Simulation summary

crystal; symmetry; theory; result
KRh(PO4)2; C2/m, #12; DFT (r2SCAN); "highest magnetic moment on any atom 0.70 Bohr magnetons; volume magnetization μ0M 0.00 T; ferromagnetic stabilization energy relative to the lowest competing magnetic order -44 meV per magnetic atom"
Rh8Hg3Zn2Sn3; Pm-3m; DFT (r2SCAN); "shear modulus 63 GPa; modulus of elasticity in tension 169 GPa"